[DFT (PBE)] hexagonal Si₂W (P6₂22, #180), neutral H interstitial (Hᵢ), in the tungsten-rich limit, using a cell of 27 atoms: E_form = 2.13 eV
[r2SCAN+rVV10] Sb₄Se₃Te₃ (Pm, #6), neutral Se-on-Sb antisite defect (Se_Sb) (next to 4 Se and 2 Te), 40-site supercell, all Δμ = 0 relative to the elemental phases (remark: doubtful: it includes the strain energy of another functional's geometry): E_form = 1.20 eV
[DFT (PBEsol)] Sc5InN6 (P-3m1), neutral Sc vacancy (site 1 of 3), 36-atom cell, from the pure elements (remark: doubtful): E_form = 9.70 eV
[MACE-MPA-0 (machine-learned potential)] β-Cl₃Ti (P6₃/mcm, #193), neutral native Cl interstitial (Clᵢ), in the titanium-rich limit, using a cell of 24 atoms (remark: doubtful: it includes the strain energy of another functional's geometry): E_form = 3.15 eV
[DFT (PBE)] CsIO3 (R3m), neutral I interstitial, 35-atom cell, from the pure elements (remark: doubtful: it includes the strain energy of another functional's geometry): E_form = 3.26 eV
[revPBE+D3(BJ)] F₂H₂KRb₃ (I4/mmm, #139), neutral H vacancy (V_H), 32-site supercell, all Δμ = 0 relative to the elemental phases (remark: doubtful: it includes the strain energy of another functional's geometry): E_form = 1.56 eV
[optB88-vdW] MoO₆W (P4mm, #99), neutral O vacancy (V_O) (next to 1 Mo), 32-site supercell, all Δμ = 0 relative to the elemental phases (remark: doubtful: it includes the strain energy of another functional's geometry): E_form = 3.04 eV
[PET-OMAD-S (machine-learned potential)] In2CdSnO4 (Pmm2), neutral Sn-on-Cd antisite, 32-atom cell, from the pure elements: E_form = -0.03 eV
[r2SCAN+rVV10] Mo2SeTe3 (P3m1), neutral Te vacancy (site 2 of 6), 36-atom cell, from the pure elements (remark: doubtful: it includes the strain energy of another functional's geometry): E_form = 2.00 eV
[revPBE] AlCu (P4/mmm, #123), neutral Cu vacancy (V_Cu), in the copper-rich limit, using a cell of 32 atoms (remark: doubtful: it includes the strain energy of another functional's geometry): E_form = 0.09 eV
[DFT (PBEsol)] Al₃As₂Sb (I4̄m2, #119), neutral Al-on-As antisite defect (Al_As), 30-site supercell, all Δμ = 0 relative to the elemental phases: E_form = 3.34 eV
[DFT (LDA)] BW (C2/c, #15), neutral native B interstitial (Bᵢ), in the boron-rich limit, using a cell of 32 atoms (remark: doubtful): E_form = 4.51 eV
[DFT (r2SCAN)] spinel MgO₄Rh₂, neutral Mg vacancy (V_Mg), 28-site supercell, all Δμ = 0 relative to the elemental phases: E_form = 5.75 eV
[SevenNet-l3i5 (machine-learned potential)] GeO₄Sn (Cmmm, #65), neutral Sn-on-Ge antisite defect (Sn_Ge), 24-site supercell, all Δμ = 0 relative to the elemental phases: E_form = -0.07 eV
[DFT (PBE)] MgZnF4 (Cmmm), neutral Mg-on-Zn antisite, 24-atom cell, from the pure elements (remark: doubtful: it includes the strain energy of another functional's geometry): E_form = -3.85 eV
[DFT (PBEsol)] hexagonal B₂Hf, neutral B vacancy (V_B), in the hafnium-rich limit, using a cell of 24 atoms: E_form = 2.18 eV
[DFT (PBEsol)] HfNb₃O₈ (R3̄m, #166), neutral Nb vacancy (V_Nb) (site 2 of 2), 36-site supercell, all Δμ = 0 relative to the elemental phases: E_form = 0.53 eV
[DFT (PBEsol)] MgZn2S2Se (P3m1), neutral Mg vacancy, 24-atom cell, from the pure elements: E_form = 5.26 eV
[MACE-MPA-0 (machine-learned potential)] chalcopyrite CuGaS2 (I-42d), neutral Cu interstitial, 32-atom cell, from the pure elements: E_form = 1.43 eV
[DFT (PBEsol)] rutile O₂Ti (P4₂/mnm, #136), neutral Ti vacancy (V_Ti), in the oxygen-rich limit, using a cell of 24 atoms (remark: doubtful): E_form = 5.70 eV
[DFT (PBE)] half-Heusler LuNiSb (F-43m), neutral O interstitial, 24-atom cell, from the pure elements: E_form = -1.33 eV
[SevenNet-0 (machine-learned potential)] FeSi-type RuSi (P213), neutral Si-on-Ru antisite, 32-atom cell, Si-rich: E_form = 0.12 eV
[MACE-MPA-0 (machine-learned potential)] AlInPSb (P4̄m2, #115), neutral In-on-Sb antisite defect (In_Sb), 32-site supercell, all Δμ = 0 relative to the elemental phases: E_form = 1.13 eV
[SCAN] CdMg₄S₅ (Cm, #8), neutral S vacancy (V_S) (site 4 of 5), 30-site supercell, all Δμ = 0 relative to the elemental phases (remark: doubtful: it includes the strain energy of another functional's geometry): E_form = 4.06 eV